{"compound": "CrZrSe4", "space_group": "P2/m, No. 10", "method": "r²SCAN+rVV10", "layer height h from lowest to highest nucleus [Å]": 3.23, "bulk interlayer spacing [Å]": 5.96, "shortest interlayer contact distance d_min [Å]": 3.50}
{"compound": "Mg2GeSiN4", "space_group": "Pmn21", "system": "neutral N vacancy, site 4b at 0.24 0.81 0.09, N-rich", "method": "r2SCAN meta-GGA", "defect formation energy [eV]": 4.0}
{"compound": "beta-Ga2Se3", "space_group": "Cc, No. 9", "system": "point defect Si_Ga, 4a (0, 0.09, 0), allowed μi giving the lowest defect ΔHf", "method": "r²SCAN with HSE06 band edges", "remark": "further charges may be stable", "formation energy (EF = Eg/2) [eV]": 0.61}
{"compound": "AgAl0.25Ga0.75Se2", "space_group": "I-42d", "system": "random alloy", "method": "r2SCAN meta-GGA", "E_form [eV atom⁻¹]": -0.6}
{"compound": "AmPd2Pt3", "space_group": "P6/mmm, No. 191", "method": "r2SCAN meta-GGA", "minimum Pt–Pt interatomic distance [Å]": 2.67, "dNN(Pd–Pt) [Å]": 2.70, "dNN(Am–Pd) [Å]": 3.09}
{"compound": "Ag2MgSiTe4", "space_group": "I-42m, No. 121", "system": "point defect Si_Mg", "method": "r²SCAN+rVV10 with HSE06 band edges", "remark": "further charges may be stable", "E_ZPL (electron capture, initial charge +1) [eV]": 1.01, "lattice reorganization energy λ (e⁻ capture, initial q = +1) [eV]": 0.38, "mean phonon energy Eph for capture of an electron by the +1 charge state [meV]": 20, "lower-bound estimate of the Huang–Rhys parameter S for electron trapping in charge state +1": 19.3, "classical electron capture barrier for charge state +1 [eV]": 0.27, "luminescence band maximum for radiative capture of an electron by the defect with charge +1 [eV]": 0.63}
{"compound": "CsGdS2 (10-14)", "space_group": "R-3m, No. 166", "system": "S termination above CsGd, from the bulk band edges", "method": "r²SCAN+rVV10", "conduction band minimum below the vacuum level [eV]": 2.2}
{"compound": "Ca5SnTe6 (101)", "space_group": "C2/m, No. 12", "system": "Ca2Te2 (out of Ca5SnTe6) termination above Ca5SnTe6, from the bulk band edges", "method": "r²SCAN+rVV10", "IP [eV]": 4.5}
{"compound": "Ba2Rh3IrGe4 (001)", "space_group": "P-4m2, No. 115", "system": "half a plane of Ba termination above Ge and RhIr", "method": "r2SCAN meta-GGA", "WF [eV]": 1.4}
{"compound": "Dy2CuB8O16", "space_group": "P21/c, No. 14", "system": "neutral point defect V_B, Wyckoff 4e, x = 0.13, y = 0.69, z = 0.12, boron-rich growth conditions", "method": "r2SCAN meta-GGA", "defect formation energy [eV]": 9.3}
{"compound": "ZnSe", "system": "Li migration by the interstitial mechanism, zinc-blende, charge +1", "method": "HSE06 hybrid DFT", "remark": "this method missed its lab check", "three-dimensional diffusion barrier [eV]": 0.48}
{"compound": "Hf0.5Sc0.5Al3", "space_group": "Pm-3m, No. 221", "system": "randomly substituted solid solution", "method": "r2SCAN meta-GGA", "avg. NN spacing (Sc–Al) [Å]": 2.88, "avg. NN spacing (Hf–Al) [Å]": 2.88}
{"compound": "NH4CsF2", "space_group": "Pnma, No. 62", "system": "point defect S_N", "method": "HSE06 hybrid DFT", "(+/−) level relative to the valence band maximum [eV]": 5.02, "(+/−) level's depth below the conduction band minimum [eV]": 2.70}
{"compound": "monoclinic HfO2", "space_group": "P21/c, No. 14", "system": "(Mg_Hf + Lu_Hf) complex", "method": "HSE06 hybrid DFT", "remark": "the host may rearrange around Lu_Hf–Mg_Hf(+2); the host may rearrange around Mg_Hf(+1)", "E_bind (Lu_Hf[+] + Mg_Hf[+] ⇌ (Lu_Hf–Mg_Hf)[2+], positive means attraction) [eV]": 0.57}
{"compound": "CaLu1.5Al0.5O4", "space_group": "Pnma", "system": "random alloy", "method": "r2SCAN meta-GGA", "avg. NN spacing (Lu–O) [Å]": 2.22, "avg. NN spacing (Al–O) [Å]": 2.02}
{"compound": "LaAsS3 (010)", "space_group": "Pna21, No. 33", "system": "S termination above 2 S, from the bulk band edges", "method": "r2SCAN meta-GGA", "IP [eV]": 4.6}
{"compound": "monoclinic ZrO2", "space_group": "P21/c", "system": "Mg on Zr's site next to Ti on Zr's site", "method": "HSE06 hybrid DFT", "remark": "the host may rearrange around Mg_Zr–Ti_Zr(+1)", "(+/0) level relative to the valence band maximum [eV]": 0.36, "(+/0) level's depth below the conduction band minimum [eV]": 4.85}
{"compound": "cubic Mg3P2 (111)", "system": "3 Mg termination above 3 Mg and 3 Mg", "method": "r2SCAN meta-GGA", "half the trace of the surface stress tensor (tensile positive) [N/m]": -0.1}
{"compound": "clinopyroxene CaZnGe2O6", "space_group": "C2/c", "system": "Li on Zn's site", "method": "r²SCAN with HSE06 band edges", "remark": "further charges may be stable", "emission bandwidth at room temperature for electron capture by a center of charge 0 [eV]": 0.74}
{"compound": "shcherbinaite (V2O5)", "system": "point defect Ti_V", "method": "r²SCAN+rVV10 with HSE06 band edges", "number of unpaired electrons in the +2 charge state": 1, "number of unpaired electrons in the +1 charge state": 0.00, "number of unpaired electrons in the -1 charge state": 0.00}
{"compound": "CoSbS (110)", "space_group": "P213, No. 198", "system": "2 Sb termination above CoSbS and, on the other side, CoSbS termination above Co", "method": "r2SCAN meta-GGA", "average surface energy of the two slab faces [J/m^2]": 1.19, "average isotropic surface stress (positive = tensile) [N/m]": 1.0}
{"compound": "rhombohedral Al4C3", "system": "V_Al migration, ion charge: 3, path: the easiest", "method": "HSE06 on a learned potential's paths", "E_mig [eV]": 0.76}
{"compound": "alpha-NdB3O6", "system": "point defect B_i", "method": "r²SCAN with HSE06 band edges", "remark": "further charges may be stable", "number of unpaired electrons in the +3 charge state": 0.00, "number of unpaired electrons in the +1 charge state": 0.00, "number of unpaired electrons in the -1 charge state": 0.00, "number of unpaired electrons in the -2 charge state": 1, "number of unpaired electrons in the -3 charge state": 0.00}
{"compound": "Ba2IrPtIn4 (001)", "space_group": "Amm2, No. 38", "system": "half a plane of Ba termination above 2 In and Pt", "method": "r2SCAN meta-GGA", "WF [eV]": 2.7}